H-covered Si(001)-2×1, strained by +1.5% in its plane, reaction H(g) + H* → H2(g) (abstraction by a radical) at a surface Si atom, 2.44 nm² cell
functional: r2SCAN+rVV10
ZPE contribution to the overall reaction energy, with reactants and products both at infinite separation: 0.06 eV